First-principles data

We ran r²SCAN+D3(BJ) on triclinic C8H5ClN4 in P-1 (under 3 GPa) and found that its volume is 9.3 Å³/atom.

When B1 NpSe is calculated with DFT-r2SCAN (remark: doubtful; without LO-TO splitting), the highest zone-center phonon is 178 cm-1.

When tetragonal VAu5Ag2 in I4/mmm is calculated with PBEsol+DMFT, the largest lasting moment of a d shell in the paramagnet is 3.135 μB and the largest instantaneous moment of a d shell is 3.346 μB.

When tetragonal Hf2VPt in P4/mmm is calculated with DFT-r2SCAN (remark: doubtful: differences from other cells or methods may come from unequal k-meshes, smearings or other settings), the elastic constant C44 is 74.69 GPa.

We ran DFT-HSE06 on MgCdSeTe in R3m (+1% biaxial strain in the (10-10) plane) and found that its calculated band gap is 1.70 eV.

We ran DFT-r2SCAN on Fe6IrSi in R-3m and found that its elastic constant C44 is 52.33 GPa, its largest spin moment on one atom is 2.934 μB, its Poisson's ratio (Hill average) is 0.338, its longitudinal speed of sound in a polycrystal is 5.290 km/s, its transverse speed of sound in a polycrystal is 2.618 km/s and its elastic Debye temperature is 381.1 K.

We ran DFT-HSE06 on M'-LuTaO4 in P2/c and found that its calculated smallest direct gap is 6.027 eV.

When tetragonal AgZn2GaSe4 in I-42m is calculated with DFT-r2SCAN, the formation energy is -0.68 eV/atom.

When tetragonal LiAgIn2Se4 in I-4 (+2% equibiaxial strain in (100), other strain components zero) is calculated with DFT-HSE06, the mean distance to the nearest neighbour is 2.631 Å, the shortest distance from In to its first shell of neighbours is 2.618 Å and the longest distance from In to its first shell of neighbours is 2.622 Å.

We ran DFT-PBEsol on hexagonal CdAl2HfO6 in P-6m2 (constrained to the CdGa2HfO6 lattice) and found that its density of states within about 0.2 eV of the Fermi level is 0.098 states/eV per atom.

We ran MACE-MPA-0 (machine-learned potential) on Sr2NbO4 in I4/mmm and found that its elastic constant C44 is 41.12 GPa, its Poisson's ratio (Hill average) is 0.311, its longitudinal speed of sound in a polycrystal is 5.947 km/s, its transverse speed of sound in a polycrystal is 3.115 km/s and its elastic Debye temperature is 420.6 K.

We ran PET-OMat-S (machine-learned potential) on orthorhombic Mg3MnO4 in Cmmm and found that its volume is 10.1 Å³/atom.

When BaIrGe in P4/nmm is calculated with DFT-PBEsol, the volume is 27.5 Å³/atom.

We ran SevenNet-0 (machine-learned potential) on Zn2SiS4 in I-42d and found that its lowest optical phonon at the zone centre (negative if imaginary) is 59.05 cm⁻¹.

We ran DFT-PBEsol on tetragonal Ti2MoGe2 in P4/mbm (remark: without LO-TO splitting) and found that its highest zone-center phonon is 341 cm-1.

We ran PBEsol+DMFT on tetragonal Ti3Ni in I4/mmm and found that its largest lasting moment of a d shell in the paramagnet is 0.247 μB, its largest instantaneous moment of a d shell is 1.687 μB and its mass enhancement of the quasiparticles is 1.277.

We ran DFT-PBEsol on trigonal In2Al4N5P in P3m1 and found that its calculated band gap is 0.00 eV.

When orthorhombic GaB3N4 in Imm2 (under 8 GPa) is calculated with r²SCAN+D4, the volume is 9.1 Å³/atom.

We ran DFT-r2SCAN on rhombohedral Hf5C4O in R-3m (-3% strain applied along the [11-20] axis) and found that its volume is 12.2 Å³/atom.

When tetragonal FeRuPt4Ni4 in P4mm is calculated with DFT-HSE06, the density of states within about 0.2 eV of the Fermi level is 0.406 states/eV per atom, the spin polarisation near the Fermi level is -16.11 % and the largest spin moment on one atom is 3.420 μB.

We ran HSE06+D3(BJ) on C14H16Cl2N2O6 in P-1 (-1.2% biaxial strain in the (100) plane) and found that its calculated band gap is 2.49 eV.

When monoclinic C14H8O2 in P2_1/c is calculated with rVV10 (remark: doubtful), the electron effective mass is 2.83 m_e.

We ran SevenNet-0 (machine-learned potential) on tetragonal Ti8Ir3Cu5 in P4mm (remark: without LO-TO splitting) and found that its highest zone-center phonon is 264 cm-1.

When Mn2CoGe in P4/mmm (-3% biaxial strain in the (001) plane) is calculated with DFT (LDA), the density of states within about 0.2 eV of the Fermi level is 0.955 states/eV per atom, the mean Fermi velocity is 2.225 10⁵ m/s, the spin polarisation near the Fermi level is -11.95 % and the largest spin moment on one atom is 2.344 μB.

We ran vdW-DF3-opt1 on tetragonal W6PtRh in P4/mmm (under 1.5 GPa) and found that its density of states within about 0.2 eV of the Fermi level is 0.904 states/eV per atom.

We ran DFT-HSE06 on cubic CoFe7 in Fm-3m (remark: doubtful; without LO-TO splitting) and found that its highest zone-center phonon is 313 cm-1.

We ran DFT-PBEsol on orthorhombic MoAg2 in Immm and found that its bulk modulus is 166 GPa.

When monoclinic GeC in P2_1/m (under 2.5 GPa) is calculated with DFT (LDA), the density of states within about 0.2 eV of the Fermi level is 0.135 states/eV per atom.

When rhombohedral C12H12CrO6 in R3 is calculated with DFT (LDA) (remark: doubtful: the result may have an error that comes from the set-up or the analysis), the electron effective mass is 3.47 m_e.

When orthorhombic CH4N2O in Pnma is calculated with HSE06+D3, the density is 1.528 g/cm³, the mean distance to the nearest neighbour is 1.074 Å, the lattice constant a is 7.579 Å, the lattice constant b is 7.105 Å, the lattice constant c is 4.848 Å and the mean distance from the O site to its first shell of neighbours is 1.259 Å.

When tetragonal Ti2GeAs3 in P-4m2 is calculated with PET-MAD-S 1.6 (machine-learned potential), the formation energy is -0.64 eV/atom.

We ran DFT-r2SCAN on tetragonal ordered W0.75Mo0.25O3 in I4mm (remark: doubtful) and found that its extinction coefficient at 589 nm is 0.453.